Computed values

formula; space group; functional; mean electron effective mass [electron masses]
monoclinic NpPaCr₂O₈; C2; r²SCAN+U; 34.00
triclinic C₂₀H₁₆N₂O₂; P1̄; r²SCAN+rVV10; 4.20
InTeCl; P21/c; r²SCAN+rVV10; 1.40
orthorhombic ordered Bi₂Se₁.₅S₁.₅; Pmc2₁; r²SCAN+rVV10; 0.56
LiNbFeGe; F-43m; r2SCAN; 0.41
orthorhombic NaKSe₃; Cmc2₁; r²SCAN+rVV10; 0.58
KPbBr3; R3c; r²SCAN+rVV10; 0.89
tetragonal MoO₃; P4/nmm; r2SCAN; 0.25
orthorhombic CuAgLi₂S₂; Ibam; r2SCAN; 0.50
AgReO4; I41/a; r2SCAN; 1.30
K2CaCeSe4; P2/m; r²SCAN+rVV10; 35.00
Zr3TeI7; P3m1; r²SCAN+rVV10; 4.10
Ag5BiTe4; Pmmn; r²SCAN+rVV10; 0.17
tetragonal WCs₂OF₅; I4mm; r²SCAN+U; 9.30
monoclinic Sn₂MgPbCl₈; P2/m; r²SCAN+rVV10; 1.00
triclinic PdSCl₂; P1̄; r²SCAN+rVV10; 1.40
NaAg2GaF6; P21/c; r2SCAN; 0.50
monoclinic PuTl₂Cl₆; C2/m; r²SCAN+rVV10; 14.00
trigonal Mn₂Rb₃GeCl₉; P3̄m1; r²SCAN+U+rVV10; 0.61
monoclinic InPb₂TlCl₈; P2/m; r²SCAN+rVV10; 0.86
tetragonal VKCl₄; I4₁/amd; r²SCAN+U+rVV10; 4.60
triclinic Ta₂Se₃S₆; P1̄; r²SCAN+rVV10; 1.50
monoclinic AcSbF₈; P2₁/m; r2SCAN; 0.97
monoclinic BeNa₄F₆; Cc; r2SCAN; 0.64
rhombohedral FrTe₂O₆; R3̄m; r2SCAN; 0.26
Na3Ni2OsO6; C2/m; r²SCAN+U; 1.40
tetragonal Mn₂Rb₃Br₇; I4/mmm; r²SCAN+U+rVV10; 0.42
ZnIn2Te2S2; P1; r²SCAN+rVV10; 0.17
Mn3(SeO3)4; P-1; r²SCAN+U+rVV10; 4.90
Cs2KAsCl6; Fm-3m; r²SCAN+rVV10; 0.78
Cs2LiMoBr6; Fm-3m; r²SCAN+U+rVV10; 1.00
rhombohedral Ga₄CdP₄S; R3m; r2SCAN; 0.29